Calculated properties

GGA-PBEsol gives the band of the Ge-H stretch of GeH bonded to Ge and two Si (one mode per cell) at the reacting site after the step Si2H6(g) → Si2H5* + H* (at two bonded surface atoms (bare Ge and bare Ge)) on Si(110) covered with hydrogen except at the reacting site (simulation cell of 1.3 nm²) (remark: not checked against measurements; the product may have lower forms; rough, from few k-points) an infrared intensity (per cell, summed over both in-plane directions) of 120 km/mol. ωB97M-V/C-PCM//B3LYP-D4 predicts that aqueous Si-O scission with H2PO4⁻ as the etching species (Si(OSiH3)2F-OSiH3 cluster for SiO2) (associative attack at 1 molar etchant, with 3 more water molecules included explicitly) (remark: this method missed its lab check; in ωB97M-V/SMD it lies below a neighboring minimum, so is no barrier from that side) has a Gibbs energy of the first transition state relative to the separated reactants (Si-O forms, 25 °C) of 32.2 kJ/mol. DD-RSH-CAM + a hydrogenic model with r2SCAN's band mass gives an Al interstitial (Al_i) in InSb (remark: an unsure finite-size correction; a lower state may be missing; spin-orbit coupling matters here, and is left out; this method missed its lab check) a transition level above valence band (+1/0) of 0.44 eV and a transition level below conduction band (+1/0) of 0.00 eV. rev-vdW-DF2 predicts that cyclo[CCHCH(O)CHCHCH] adsorbed on Mo(110) (remark: some starts fell apart, so it may be short-lived) has a shortest bond from adsorbate O to surface Mo of 2.10 Å, a shortest bond from adsorbate C to surface Mo of 2.17 Å, a O-C bond length within the adsorbate of 1.50 Å and a longest C-C bond length within the adsorbate of 1.52 Å.